r2SCAN predicts that a (01-15)-oriented surface of L11 CoPt has a work function of 4.85 eV.
r2SCAN gives tetragonal BaPb14Ti16SnO48 (P4mm, tetragonal) a net spin moment of 0.00 Bohr magnetons per atom.
r2SCAN+U predicts that Rh11VO18 (Pc) has a formation energy per atom of -1.10 eV atom⁻¹.
In experiments on Sr2Nb2O7 (Cmc21), the density is 5.1 g/cm³ (X-ray density). r2SCAN gives orthorhombic strontium pyroniobate (Ima2, orthorhombic) a calculated density of 5.14 g cm⁻³, a decomposition energy ΔE_d (compound minus competing phases) of 35 meV atom⁻¹ and an energy of cohesion of 6.47 eV atom⁻¹.
r2SCAN+rVV10 gives trigonal ordered MgHfTe2I0.5Br1.5 (P-3m1, trigonal) an incompressibility of 22 GPa.
harmonic phonons (r2SCAN+U, with PBEsol+U's Born charges) predicts that tetragonal La2MnO4 (P42/ncm, tetragonal) (element: O) has an RMS displacement of O along one axis at 0 K (r2SCAN+U) of 0.0667 Å and an RMS displacement of O along one axis at 298 K (r2SCAN+U) of 0.115 Å.
r2SCAN+rVV10 gives tetragonal CsRb2BaBi4O12 (P4/mmm, tetragonal) an incompressibility of 119 GPa.
HSE06 predicts that monoclinic Ra3GaN3 (P21/c, monoclinic) has a calculated band gap E_g of 1.39 eV.